{"compound": "CoAl", "space_group": "Pm-3m, cubic", "system": "suspended 0.55 nm diameter [100]-oriented nanowire, 6 atoms per unit cell, composition Al3Co3", "method": "PBEsol", "remark": "not checked against measurements", "energy per atom relative to the bulk crystal at 0 K [eV per atom]": 1.510, "excess energy per unit nominal surface area at 0 K [J/m²]": 2.97}
{"compound": "isolated neutral Na–Xe atom pair", "system": "zero of energy at infinitely separated atoms, lowest electronic state obtained", "method": "scalar-relativistic MP2", "remark": "not checked against measurements", "interaction energy at a separation of 1.2 Å [eV]": 51.08, "interaction energy at a separation of 1.3 Å [eV]": 36.90, "interaction energy at a separation of 1.4 Å [eV]": 27.10, "interaction energy at a separation of 1.5 Å [eV]": 19.98, "interaction energy at a separation of 1.6 Å [eV]": 14.68, "interaction energy at a separation of 1.8 Å [eV]": 7.795}
{"compound": "Ni2Al3", "space_group": "P-3m1, trigonal", "system": "H interstitial (H_i)", "method": "r2SCAN", "defect relaxation volume (180-site supercell) [Å3]": 2.1, "nearest defect atom–Ni distance [angstrom]": 1.50, "Bader charge of the H defect atom [e]": -0.72}
{"compound": "OH-terminated amorphous SiO2 (4.1 OH nm⁻²)", "system": "bis(2,4-dimethylpentadienyl)ruthenium adsorbed on a full inhibitor layer of bis(dimethylamino)dimethylsilane (bound by SiMe2(NMe2)2 + H* → SiC4H12N* + C2H7N; 2.1 per nm²), less one molecule per cell,, 1.45 nm² of surface per supercell", "method": "r2SCAN+rVV10", "remark": "one patch of a glass that a learned potential made; the reference layer relaxed to a lower form; the slab has a lower form", "d_min(C_molecule–H_inhibitor) [angstrom]": 2.52, "elevation of the precursor's Ru above the highest non-hydrogen atom of the undisturbed layer [angstrom]": 0.2, "Bader charge of the adsorbate [e]": 0.02}
{"compound": "InGaZnO4 (amorphous, bare surface)", "system": "surface Ga atom (bonded to 4 O, and to C of the adsorbate; 1.6 Å below the adsorbate-free surface's top heavy atom) beside intact adsorbed (3-dimethylaminopropyl)dimethylindium, 0.86 nm⁻² coverage", "method": "HSE06 ΔSCF on r2SCAN+rVV10 geometries", "remark": "its lab check passed, but had no case like this; one small patch, and a learned potential made the glass; partly dissociated, with a bond stretched by over 18%; at best metastable, as a reacted form is lower", "binding energy offset of the gallium 2p3/2 photoemission peak from the substrate's own peak [eV]": -0.52}
{"compound": "isolated neutral Rb–Ag atom pair", "system": "unrestricted formalism, lowest electronic state obtained", "method": "scalar-relativistic r2SCAN", "2M_S at R = 0.8 Å": 0.00, "2M_S at R = 0.9 Å": 0.00, "2M_S at R = 1 Å": 0.00, "2M_S at R = 1.1 Å": 0.00, "2M_S at R = 1.2 Å": 0.00, "2M_S at R = 1.3 Å": 0.00}
{"compound": "In3AlAs4", "space_group": "P-43m", "system": "Cu on Al's site, an ordered alloy", "method": "DD-RSH-CAM", "remark": "this method missed its lab check", "most positive stable charge state [e]": 0.00}
{"compound": "tBuCOOH adsorbed on bare Cu2O(111)", "system": "non-dissociative adsorption, θ = 0.81 nm⁻²", "method": "rev-vdW-DF2//r2SCAN+rVV10", "adsorption energy, defined as E(adsorbate/surface) − E(surface) − E(free adsorbate) [eV]": -1.55}